Computed values

* silver chromium disulfide (AgCrS₂) (#160), -4.5% biaxial strain parallel to (0001), zero out-of-plane strain: PET-OMat-S (machine-learned potential) strain energy 39.82 meV atom⁻¹, half-trace of the in-plane stress tensor (compression negative) -8.385 GPa
* PbBrI (#160): HSE06@PBE theoretical minimum vertical band gap 3.090 eV
* Cu6GaGe (Pmm2), on the lattice of Cu6GaSn: LDA (VWN) electronic density of states near the Fermi level (within about 0.2 eV) 0.294 states/eV per atom
* ZrSi3O8 (R3m), at 0.5 GPa: PBE lattice parameter a 5.459 Å, unit-cell parameter c 28.08 Å, D_calc 2.086 g/cm^3, average nearest-neighbor distance 1.646 Å, minimum distance from Si to its nearest neighbors 1.606 Å, maximum first-shell bond length around silicon 1.653 Å